First-principles data

With DFT (PBE), we obtain for SiO2 (silicon dioxide) (I222) a density of 2.79 g/cm³, an energy above competing phases of 99 meV/atom and a cohesive energy of 6.29 eV/atom. Experimentally, SiO2 (phase not stated) has a density of 2.6 g/cm³ (not fused silica). Experimentally, SiO2 (α-quartz, P3121) has a cohesive energy of 6.41 eV per atom.
With r2SCAN+U, we obtain for Cr2NbVO8 (Imm2) a density of 5.03 g/cm³ and an energy above competing phases of 40 meV/atom.
With DFT (PBE), we obtain for KZn4P3 (R-3m) a density of 3.99 g/cm³, an energy above competing phases of -10 meV/atom and a cohesive energy of 2.29 eV/atom.
Calculations on HgCl (mercury(I) chloride) (Fdd2) with r2SCAN+rVV10 yield a density of 7.38 g/cm³, an energy above competing phases of 21 meV/atom and a cohesive energy of 1.75 eV/atom. In the lab, Hg2Cl2 (I4/mmm) shows a density of 7.15 g/cm³ (298 K) and a cohesive energy of 631.21 kJ/mol (298 K).
Calculations on Rb2MnAs2 (Ibam) with DFT (r2SCAN) yield a density of 3.77 g/cm³, an energy above competing phases of 102 meV/atom, a cohesive energy of 2.61 eV/atom and a states at Fermi level of 0.43 per eV per atom.
Calculations on LaBi2I4Br (P21/m) with r2SCAN+rVV10 yield a density of 6.05 g/cm³ and a cohesive energy of 3.20 eV/atom.
Calculations on (C4H4N2)(C2Cl2) (P-1) with r2SCAN+D4 yield a density of 1.57 g/cm³ and an energy above competing phases of 528 meV/atom.
Calculations on half-Heusler ErNiSb (F-43m) with DFT (r2SCAN) yield a density of 9.38 g/cm³ and an energy above competing phases of -118 meV/atom.
Calculations on CsTaF6 (cesium hexafluorotantalate(V)) (R-3) with r2SCAN+rVV10 yield a density of 5.18 g/cm³, an energy above competing phases of -62 meV/atom and a cohesive energy of 5.37 eV/atom.
Calculations on ZrTi2Sn (P42/mmc) with DFT (r2SCAN) yield a density of 6.43 g/cm³, a cohesive energy of 4.91 eV/atom and a states at Fermi level of 0.70 per eV per atom.
Calculations on NiFeO(AsO4) (C2/c) with r2SCAN+U yield a density of 4.77 g/cm³.
With r2SCAN+rVV10, we obtain for Na2Ca3Sb4 (P-1) a density of 4.07 g/cm³, an energy above competing phases of 9 meV/atom and a cohesive energy of 3.13 eV/atom.
With DFT (r2SCAN), we obtain for LiMnS2 (Pnnm) a density of 3.22 g/cm³, an energy above competing phases of -27 meV/atom and a cohesive energy of 3.84 eV/atom.
With r2SCAN+rVV10, we obtain for HfBeZn (Immm) a density of 9.52 g/cm³, an energy above competing phases of 48 meV/atom, a cohesive energy of 4.30 eV/atom and a states at Fermi level of 0.49 per eV per atom.
Calculations on Eu2HIF2 (P-3m1) with DFT (r2SCAN) yield a density of 6.52 g/cm³, an energy above competing phases of 45 meV/atom and a cohesive energy of 4.29 eV/atom.
With DFT (r2SCAN), we obtain for KBaPt2As2 (P-6m2) a density of 7.60 g/cm³, a cohesive energy of 4.14 eV/atom and a states at Fermi level of 0.94 per eV per atom.
With DFT (r2SCAN), we obtain for KCoN (P63/mmc) a density of 2.39 g/cm³ and a cohesive energy of 3.39 eV/atom.
With r2SCAN+rVV10, we obtain for Cs2CrTiCl6 (C2/m) a density of 3.54 g/cm³, an energy above competing phases of 26 meV/atom and a cohesive energy of 3.83 eV/atom.
Calculations on V3Ni3BeSi2 (P-62m) with DFT (r2SCAN) yield a density of 6.27 g/cm³, an energy above competing phases of 88 meV/atom, a cohesive energy of 5.02 eV/atom and a states at Fermi level of 0.65 per eV per atom.
Calculations on CrAsO4 (chromium(III) arsenate) (Cm) with r2SCAN+U yield a density of 5.51 g/cm³.
With r2SCAN+rVV10, we obtain for K3NbO2(O2)2 (Imm2) a density of 2.75 g/cm³, an energy above competing phases of 193 meV/atom and a cohesive energy of 4.46 eV/atom.
With DFT (r2SCAN), we obtain for ScCuC (F-43m) a density of 5.40 g/cm³, an energy above competing phases of 187 meV/atom and a cohesive energy of 5.40 eV/atom.
Calculations on Rh3Be4 (C2/m) with DFT (r2SCAN) yield a density of 7.97 g/cm³, an energy above competing phases of 10 meV/atom, a cohesive energy of 5.14 eV/atom and a states at Fermi level of 0.23 per eV per atom.
With r2SCAN+U, we obtain for Mn3Ti3O8 (C2/m) a density of 4.45 g/cm³ and an energy above competing phases of 20 meV/atom.